According to PET-OMAD-S (machine-learned potential), ordered Zn0.5Hg0.5S in Pmn2_1, #31 (-1.5% (001) biaxial strain) has an energy relative to the unstrained cell of 2.145 meV/atom and a mean in-plane stress, positive in tension of -0.949 GPa.
According to r2SCAN, ordered PbSnSeS0.5Te0.5 in Cm, #8 (ε_biax = +3% in the (001) plane, all other strains zero) has an energy relative to the unstrained cell of 13.95 meV/atom and a mean in-plane stress, positive in tension of 1.898 GPa.
At the r2SCAN level, TiSi3C4 in Amm2 (-1% biaxial strain in the (001) plane) shows an energy relative to the unstrained cell of 2.600 meV/atom and a mean in-plane stress, positive in tension of -3.696 GPa.
At the MS-B86bl level, scheelite-type ScVO4 (+1.5% (001) biaxial strain) shows an energy relative to the unstrained cell of 4.041 meV/atom and a mean in-plane stress, positive in tension of 4.435 GPa.